{"compound": "bare Mo(110) slab", "system": "surface Mo atom (bonded to 10 Mo, and to 3 O of the adsorbate; 0.1 Å below the adsorbate-free surface's top heavy atom) beside intact adsorbed RuO4, surface concentration Γ = 0.89 nm⁻²", "method": "r2SCAN on r2SCAN+rVV10 geometries", "remark": "partly dissociated, with a bond stretched by over 18%; at best metastable, as a reacted form is lower", "Bader effective charge of molybdenum in the ground state [e]": 0.68, "final-state Bader charge of Mo, including the core-hole charge [e]": 0.23}